## Mg-Au-Ga compound Mg2AuGa3 in Pmm2, 197Au Mössbauer spectrum
r2SCAN meta-GGA results
quadrupole splitting (Au): 2.94 mm/s
field gradient Vzz (Au): 27.6 ×10²¹ V/m²
field gradient's asymmetry (Au): 0.16

## monolayer bismuth oxybromide in contact with rhodium ditelluride
r²SCAN+rVV10 with HSE06 band edges results
remark: this method failed a lab check: a barrier's change between two contacts, against spectra
electron barrier: 0.151 eV

## Ba6Hf5S16 in I4/mmm, electrons
r²SCAN+SOC results
remark: The undoped crystal's own electrons and holes change the coefficient by 10 μV/K or more up to 10¹⁸ per cm³ at 900 K, and the second set's often at heavier doping and lower temperature too. Those values hang on the gap, and on giving electrons and holes the same relaxation time. r2SCAN usually makes a gap too narrow. HSE06 gives these bands a gap of 1.32 eV
highest power factor over relaxation time (with a coefficient of at least 100 microvolt per K, 600 K): 9.1 ×10¹⁰ W/(m K² s)
highest power factor over relaxation time (with a coefficient of at least 100 microvolt per K, 900 K): 20 ×10¹⁰ W/(m K² s)

## SrLu2O4 (strontium lutetium oxide) in Pnma
r2SCAN meta-GGA results
hole Frohlich coupling: 5.14
hole polaron binding: 358 meV

## a-AlMgO (atomic ratio Al:Mg:O = 28.6:14.3:57.1), chromium-on-magnesium substitution
HSE06 hybrid DFT results
remark: this method failed its lab check; a learned potential made the glass; often metastable
standard deviation over sites of the transition level above valence band (+3/+2): 0.65 eV
standard deviation over sites of the transition level above valence band (0/-1): 0.26 eV

## AsP3 in Pm
r²SCAN+rVV10 results
rms displacement along one axis at 0 K (As): 0.042 Å
rms displacement along one axis at 0 K (P): 0.052 Å

## IrSbBr6 in C2, 193Ir Mössbauer spectrum
r²SCAN+rVV10 results
quadrupole splitting (Ir): 0.30 mm/s
field gradient Vzz (Ir): 1.76 ×10²¹ V/m²
field gradient's asymmetry (Ir): 0.75

## LaScAu2Ga2 in P-3m1, 197Au Mössbauer spectrum
r2SCAN meta-GGA results
quadrupole splitting (Au): 2.37 mm/s
field gradient Vzz (Au): 22.3 ×10²¹ V/m²
field gradient's asymmetry (Au): 0.00